Calculated properties

We ran r2SCAN on vanadium hopping between interstitial positions in diamond cubic elemental silicon (Fd-3m) (path: the lowest for long-range travel, charge +2) and found that its E_m is 1.59 eV.

When SiCl adsorbed on Si-terminated TaSi2(10-12) is calculated with r²SCAN+rVV10//rev-vdW-DF2 (remark: the same calculation in rev-vdW-DF2 missed its lab check), the formation energy relative to SiH4(g), HCl(g) and H2(g) is -1.60 eV.

We ran scalar-relativistic MP2 on an isolated system of one neutral cesium atom and one neutral osmium atom (lowest electronic state found, relative to the separated-atom limit) (remark: not checked against measurements) and found that its V(r = 0.45 Å) is 6115.2 eV, its V(r = 0.5 Å) is 4405.9 eV, its V(r = 0.6 Å) is 2452.4 eV, its V(r = 0.7 Å) is 1418.1 eV, its V(r = 0.8 Å) is 845.7 eV and its V(r = 0.9 Å) is 525.7 eV.

When Al(CH3)3 adsorbed on the mixed aluminum/scandium-terminated (111) face of Al3Sc already covered with 8.6 chlorine atoms per square nanometer (1.16 nm² surface supercell) is calculated with rev-vdW-DF2 (remark: this method missed its lab check on clean surfaces), the adsorbate binding energy (negative = attractive) is -0.54 eV.

We ran HSE06 on r²SCAN geometries on an H atom (neighbours Zn at 1.81 Å (which has 4 O), In at 2.05 Å (5 O); nearest O at 2.29 and 2.46 Å) with the most spin in its sphere at interstitial H (charge 0; as H on metal; nearest metals Zn at 1.8 Å, In at 2.0 Å, Zn at 2.8 Å, Zn at 2.9 Å and Zn at 3.0 Å) in amorphous In-Zn-O with In:Zn = 1:5 (remark: a learned potential made the glass; the structure isn't a minimum in HSE06; this form is never the stable one in HSE06) and found that its s-orbital spin population in the atom's PAW sphere is 0.250 electrons.

We ran ωB97M-V//ωB97X-D3(BJ) on the gas-phase ion-pair formation e⁻ + SiMe2(SiH3) → SiMe2⁺ + SiH3⁻ + e⁻ (remark: not checked against measurements) and found that its thermochemical reaction threshold ΔE(0 K) is 8.45 eV.

We ran r2SCAN on an Mg atom inserted into amorphous TiO2 (+2 charge state, average over supercells) (remark: a learned potential made the glass) and found that its Bader charge of Mg at the transition state of migration is 1.75 e, its total magnetic moment at the transition state of migration is 0 Bohr magnetons, its nearest-neighbor distance of Mg at the transition state of migration is 1.87 angstrom and its E_strain(TS) of the amorphous host, migration is 2.67 eV.

We ran PW6B95-D3(BJ)//ωB97X-D3(BJ) on the gas-phase abstraction Rh(cod)Cp + CH3 → Rh(cyclo[CH2CH2CHCHCH2CHCHCH])Cp + CH4 (cod: 1,5-cyclooctadiene) (remark: the same calculation in ωB97M-V missed its lab check on activation energies) and found that its activation enthalpy ΔH‡ at 298 K for the doublet pathway from isolated reactants is 22.4 kJ mol⁻¹.

When gaseous AgCl(C2H4) (name: chloro(ethylene)silver) is calculated with ωB97M-V//ωB97X-D3(BJ), the C(2p) character of the attached electron's orbital at the anion's equilibrium geometry is 77 %, the Ag(5s) character of the attached electron's orbital at the anion's equilibrium geometry is 14 %, the proportion of the added electron's orbital lying outside the occupied shells of the free atoms at the optimized anion geometry is 4 % and the rms radius of the anion orbital holding the extra electron after geometry relaxation is 2.0 angstrom.

When gaseous FeCp⁺ (quintet, cation of: (cyclopentadienyl)iron) is calculated with ωB97X-D3(BJ), the zero-point energy correction is 2.277 eV.

When Cl_Bi defect in a free-standing BiOCl monolayer is calculated with dielectric-dependent range-separated hybrid r²SCAN (remark: such values missed their lab check), the E(+2/0) - E_VBM is 1.23 eV, the E_CBM - E(+2/0) is 3.70 eV and the ε(+2/0) − E_vac is -7.57 eV.

We ran optB88-vdW//rev-vdW-DF2 on N2 on Ru(0001) precovered with 1.3 ethylbenzene molecules per nm² (1.59 nm² cell, PhEt: ethylbenzene) (remark: the same calculation in rev-vdW-DF2 missed its lab check on clean surfaces) and found that its adsorbate binding energy (negative = attractive) is -0.74 eV.

When substitutional magnesium (Mg_In) with additional hydrogen near the a-HfO2/a-In2O3 heterointerface (3.0 angstroms inside the In2O3 (amorphous) from interface 1) is calculated with r2SCAN (remark: one site in one model; not checked against measurements), the dissociation energy for release of a free H atom, defect charge q = 0 in both initial and final states is 5.25 eV and the energy required to remove the H atom to a free atom, with the Fermi level at the CBM of amorphous In2O3 is 4.39 eV.

When Mo(C6H6)2 adsorbed on amorphous Ta2O5 with 4.7 OH per nm² (1.27 nm² cell) is calculated with rev-vdW-DF2//r²SCAN+rVV10 (remark: not checked against measurements; a structure isn't fully relaxed; one patch of a glass that a learned potential made; the slab has a lower form), the ΔE_ads for the molecularly adsorbed state (negative = stable) is -0.99 eV.

We ran DD-PBE0 on F interstitial in amorphous Ga-Zn-O (Ga:Zn = 1:1) (site where it relaxes to a fluoride ion in the -1 charge state, F coordinated to Ga (1.89 Å) and Zn (2.07 Å), Fermi level at the CBM, relative to ½F2) (remark: a learned potential made the glass; not checked against measurements; one site in one model) and found that its E^f (q = -1) is -4.02 eV.

We ran transition-state theory with Eckart tunneling on ωB97M-V//ωB97X-D3(BJ) on the gas-phase abstraction Cu(iPr-amd) + OH → Cu(CH3CH(CH2)NC(CH3)NCH(CH3)CH3) + H2O (iPr-amd: N,N'-diisopropylacetamidinate) (remark: not checked against measurements; in ωB97M-V at 300 °C it's limited by collisions, so only an upper bound; overstated, as the saddle lies below the reactants; the pair may be trapped as a complex) and found that its base-10 logarithm of the high-pressure-limit probability of reaction per collision at 100 °C is 0.0, its base-10 logarithm of the high-pressure-limit probability of reaction per collision at 200 °C is 0.0, its base-10 logarithm of the high-pressure-limit probability of reaction per collision at 300 °C is 0.0 and its base-10 logarithm of the high-pressure-limit probability of reaction per collision at 400 °C is -0.1.